Calculated properties

- CeY2UO8 (cerium yttrium uranium oxide) (Pmmm, no. 47): HSE06 calculated E_g^dir 2.85 eV, calculated band gap with SOC 2.72 eV, calculated minimum vertical band gap in the presence of SOC 2.75 eV
- Nb-Mo-Rh compound Nb5Mo4Rh (P4/mmm, no. 123): r2SCAN color coordinate L* 82, a* value 3, colour coordinate b* 4, CIELAB chroma 5
- NaPO3 (P-1, no. 2): r2SCAN + spin-orbit coupling magnitude of the valence-band spin splitting 0.00 meV, coefficient α of the SOC-induced valence-band spin splitting 0.00 eV Å, conduction-band spin splitting 0.00 meV, CB spin-splitting coefficient α 0.00 eV Å
- GdB2C2 (P4/mbm, no. 127): r2SCAN worst-axis ρ_0λ 20.4 ×10⁻¹⁶ Ω m²
- KCaCu2Cl6 (potassium calcium copper chloride) (P-1, no. 2): r2SCAN+U+rVV10 net spin moment 0.10 Bohr magnetons per atom
- Y-Sc-Ir compound YScIr4 (F-43m, no. 216): r2SCAN color coordinate L* 87, a* value 1, colour coordinate b* -2, CIELAB chroma 3
- C7H5ClN4 (P-1, no. 2): r2SCAN+rVV10 hole band mass in a direction inclined at 3° to [100] 2.1 m_e, hole effective mass at 4° from the c* axis 4.2 m_e, hole mass m_h at 4° off the b-axis 9.1 m_e
- Ni-Zn compound Ni4Zn5 (I4/mmm, no. 139): r2SCAN intraband plasma frequency 4.78 eV, rms electron group velocity at E_F 4.31 ×10⁵ m/s, ρλ 10.4 ×10⁻¹⁶ Ω m², lowest Drude plasma frequency 4.41 eV, maximum plasma energy ħω_p 5.44 eV, ρ_0λ along the best axis 7.85 ×10⁻¹⁶ Ω m²
- C20H34N4O4S2 (P-1, no. 2): r2SCAN+rVV10 shifted to the HSE06 gap optical absorption edge at 1 μm⁻¹ (direct transitions only) 4.25 eV, calculated absorption onset relative to the band gap 0.09 eV, optical absorption edge at 10 μm⁻¹ (direct transitions only) 4.48 eV, coefficient of direct absorption for 589 nm light 0.00 per μm, ideal solar cell efficiency η (thickness L = 0.5 μm, direct absorption) 0.0 %
- Li3LaNp2S6 (lithium lanthanum neptunium sulfide) (C2/m, no. 12): r2SCAN magnitude of the Np spin magnetic moment with spin-orbit coupling 3.46 μB
- SrAu2SiSe4 (I222, no. 23): r2SCAN+rVV10 elastic constant C11 83.5 GPa, elastic constant C12 18.7 GPa, elastic constant C13 33.1 GPa, elastic constant C22 50.8 GPa, elastic constant C23 25.0 GPa, elastic constant C33 33.6 GPa
- La-Mg-Zn-Sn compound LaMg2Zn2Sn2 (R-3m, no. 166): r2SCAN wavelength of the dip in reflectivity 620 nm, reflectance at the dip minimum 56 %
- SrMnPdAs2 (strontium manganese palladium arsenide) (I-4m2, no. 119): r2SCAN d ln μ/d ln V of the magnetic moment μ 0.37, hydrostatic bulk modulus 57.8 GPa
- Fr3NaMn2Cl8 (P-3m1): r2SCAN+U+rVV10 E_form -1.97 eV/atom
- Rb2SrPbSb2 (rubidium strontium lead antimonide) (Ibam, no. 72), 121Sb Mössbauer spectroscopy: r2SCAN+rVV10 isomeric shift of Sb referred to InSb 0.20 mm/s, Mössbauer quadrupole coupling of antimony 8.14 mm/s, EFG V_zz (Sb) 18.6 ×10²¹ V/m², asymmetry parameter η of the Sb EFG tensor 0.99
- Ca-Mg compound Ca5Mg2 (R-3m, no. 166): r2SCAN optical reflectivity R at 450 nm 56 %, optical reflectivity R at 550 nm 71 %, optical reflectivity R at 633 nm 75 %, optical reflectivity R at 650 nm 76 %